Calculated properties

| Compound | Space group | Case | Method | Remark | Result |
|---|---|---|---|---|---|
| Ti5CN4 | I4/mmm | neutral vacant C site, cell size N_atoms = 50 | r2SCAN meta-GGA | - | density of electronic states g(E) within roughly 0.4 eV on either side of the Fermi level 0.393 states/eV per atom |
| LaIr2SnSb | Cmme | Ga replacing Sn, substituted fraction x = 1/6 | HSE06 hybrid DFT | - | density of electronic states g(E) within roughly 0.4 eV on either side of the Fermi level 0.407 states/eV per atom |
| Ba2SrMgO | P4/mmm | - | MS-PBEl | - | density of electronic states g(E) within roughly 0.4 eV on either side of the Fermi level 0.754 states/eV per atom |
| InCoF6 | R-3 | Zn replacing In, substituted fraction x = 1/4 | DFT-LDA | - | density of electronic states g(E) within roughly 0.4 eV on either side of the Fermi level 0.683 states/eV per atom; near-E_F spin polarization -46.10 %; total spin magnetic moment of the cell 15.14 μB; largest atomic spin magnetic moment 3.042 μB |
| Pt5InBi | P4/mmm | - | HSE06 hybrid DFT | - | density of electronic states g(E) within roughly 0.4 eV on either side of the Fermi level 0.252 states/eV per atom |
| ScHfRhCo | F-43m | Ir substituting for Rh, 1 in 8 | HISS | - | density of electronic states g(E) within roughly 0.4 eV on either side of the Fermi level 0.277 states/eV per atom; near-E_F spin polarization 67.87 %; total spin magnetic moment of the cell 8.141 μB; largest atomic spin magnetic moment 1.731 μB |
| Ti6PtGe2 | P-62m | neutral Ti antisite on the Ge site, cell size N_atoms = 27 | BEEF-vdW | - | density of electronic states g(E) within roughly 0.4 eV on either side of the Fermi level 1.079 states/eV per atom |
| La3AlO | Cmcm | Zr replacing La (15-fold site), substituted fraction x = 1/18 | AM05 | - | density of electronic states g(E) within roughly 0.4 eV on either side of the Fermi level 0.867 states/eV per atom |
| MnRhNiGa | F-43m | neutral Rh vacancy, 32-atom cell | r2SCAN meta-GGA | - | density of electronic states g(E) within roughly 0.4 eV on either side of the Fermi level 0.318 states/eV per atom; near-E_F spin polarization 27.90 %; total spin magnetic moment of the cell 37.57 μB; largest atomic spin magnetic moment 3.918 μB |
| Ag2Al3 | P-3m1 | - | DFT (PBEsol) | - | density of electronic states g(E) within roughly 0.4 eV on either side of the Fermi level 0.318 states/eV per atom |
| Nb3MoCo8 | P3m1 | - | r2SCAN meta-GGA | - | density of electronic states g(E) within roughly 0.4 eV on either side of the Fermi level 1.111 states/eV per atom; near-E_F spin polarization -26.88 %; largest atomic spin magnetic moment 1.820 μB |
| Si2CGe | Pmm2 | - | r²SCAN+rVV10 | - | density of electronic states g(E) within roughly 0.4 eV on either side of the Fermi level 0.091 states/eV per atom |
| Ta2Si (ditantalum silicide) | I4/mcm | - | HISS | - | density of electronic states g(E) within roughly 0.4 eV on either side of the Fermi level 0.374 states/eV per atom |
| NiAuTe4 | P2/m | As substituting for Au, 1 in 4 | MS1 | - | density of electronic states g(E) within roughly 0.4 eV on either side of the Fermi level 0.493 states/eV per atom |
| ZrTi2N3 | P-3m1 | P replacing N (site 4 of 4), substituted fraction x = 1/24 | r²SCAN+D3(BJ) | - | density of electronic states g(E) within roughly 0.4 eV on either side of the Fermi level 0.386 states/eV per atom |
| MnFePd2Ni4 | Pmm2 | neutral Ni vacancy (site 1 of 4), 32-atom cell | r2SCAN meta-GGA | - | density of electronic states g(E) within roughly 0.4 eV on either side of the Fermi level 0.573 states/eV per atom; near-E_F spin polarization -48.27 %; total spin magnetic moment of the cell 41.41 μB; largest atomic spin magnetic moment 3.870 μB |
| Ba2SrReO6 | R-3 | neutral vacant Ba site, cell size N_atoms = 30 | DFT (PBEsol) | - | density of electronic states g(E) within roughly 0.4 eV on either side of the Fermi level 0.325 states/eV per atom; total spin magnetic moment of the cell 0.000 μB; largest atomic spin magnetic moment 0.000 μB |
| RbAgInCl6 | C2 | - | DFT (PBEsol) | doubtful: the average over energy may be far from the value at the Fermi level itself, and can even change the other way | density of electronic states g(E) within roughly 0.4 eV on either side of the Fermi level 0.337 states/eV per atom |
| La2Co5B4 | Fmmm | Fe replacing Co (site 2 of 3), substituted fraction x = 1/15 | HSE06 hybrid DFT | - | density of electronic states g(E) within roughly 0.4 eV on either side of the Fermi level 0.190 states/eV per atom |
| Ru4Al3B2 | P4/mmm | neutral vacant Al site (next to 4 Al, 2 B and 8 Ru), cell size N_atoms = 36 | HSE06 hybrid DFT | - | density of electronic states g(E) within roughly 0.4 eV on either side of the Fermi level 0.240 states/eV per atom |
| ZrTe3 | P21/m | Se substituting for Te (site 3 of 3), 1 in 24 | DFT-LDA | - | density of electronic states g(E) within roughly 0.4 eV on either side of the Fermi level 0.337 states/eV per atom |
| Sc3CoAu2 | P4/mmm | neutral Sc antisite on the Co site, cell size N_atoms = 24 | HSE06 hybrid DFT | - | density of electronic states g(E) within roughly 0.4 eV on either side of the Fermi level 0.467 states/eV per atom; near-E_F spin polarization -0.97 %; total spin magnetic moment of the cell 1.542 μB; largest atomic spin magnetic moment 1.681 μB |
| RuRh4 | C2/m | neutral Rh vacancy, 30-atom cell | r²SCAN+rVV10 | - | density of electronic states g(E) within roughly 0.4 eV on either side of the Fermi level 1.184 states/eV per atom |
| Mg2Sn5 | P4/mbm | - | EV93 | doubtful | density of electronic states g(E) within roughly 0.4 eV on either side of the Fermi level 0.468 states/eV per atom |
| V6RhSi | Pm-3 | Sn replacing Si, substituted fraction x = 1/4 | HSE06 hybrid DFT | - | density of electronic states g(E) within roughly 0.4 eV on either side of the Fermi level 0.740 states/eV per atom |
| AlB2-type BaGa2 | - | neutral interstitial H, cell size N_atoms = 24 | OFR2 | - | density of electronic states g(E) within roughly 0.4 eV on either side of the Fermi level 0.521 states/eV per atom |
| MgTaN2 | I41/amd | - | HSE06 hybrid DFT | - | density of electronic states g(E) within roughly 0.4 eV on either side of the Fermi level 0.154 states/eV per atom |
| BaZn2Al5 | Immm | - | HSEsol | - | density of electronic states g(E) within roughly 0.4 eV on either side of the Fermi level 0.234 states/eV per atom |
| Hf4ZrCN4 | I4mm | As substituting for N (site 1 of 4), 1 in 20 | r2SCAN meta-GGA | - | density of electronic states g(E) within roughly 0.4 eV on either side of the Fermi level 0.262 states/eV per atom |
| L12 TaIr3 | - | Au replacing Ir, substituted fraction x = 1/24 | r2SCAN meta-GGA | - | density of electronic states g(E) within roughly 0.4 eV on either side of the Fermi level 0.352 states/eV per atom |
| Zr3Sb4 | I4/mmm | Si substituting for Sb (next to 4 Sb and 6 Zr), 5% Si | DFT-LDA | - | density of electronic states g(E) within roughly 0.4 eV on either side of the Fermi level 0.555 states/eV per atom |
| Au3Ag2 | P4/m | neutral Ag antisite on the Au site (next to 8 Ag and 4 Au), cell size N_atoms = 30 | r2SCAN meta-GGA | - | density of electronic states g(E) within roughly 0.4 eV on either side of the Fermi level 0.248 states/eV per atom |